Simulation summary

At the PBEsol ΔSCF on r2SCAN+rVV10 geometries level, a surface Cu atom (bonded to 9 Cu, and to Al of the adsorbate; level with the adsorbate-free surface's top heavy atom; one of 3 alike) beside the adsorbed product of the step AlMe2* → AlMe* + Me* (earlier: AlMe3 monomer dissociates at its bond to Me) on uncovered (111) face of copper (adsorbate coverage of 1.14 per nm²) (remark: its lab check passed, but had no case like this; the product may have lower forms) shows a Cu 2p3/2 BE (vs. E_F, one-point calibration to experiment) of 932.95 eV and a Cu 2p3/2 binding energy shift relative to the substrate peak of 0.13 eV.